DFT results

WC gives the (0001) facet of Cu₂Ni₂Ru in R3̄m (t_film = 10.2 Å) a near-Fermi-level density of states (DOS, window half-width ≈ 0.2 eV) of 0.854 states/eV per atom.

DFT-r2SCAN predicts that Mg substituting for Ag in AgC2N3 in Pnma (1 in 8) has a lattice parameter a of 15.77 Å, a unit cell dimension b of 3.920 Å, a unit-cell edge length c of 6.051 Å, an average distance from the dopant site to its 2 nearest neighbors of 2.003 Å and a relative change in volume per atom of 6.080 %.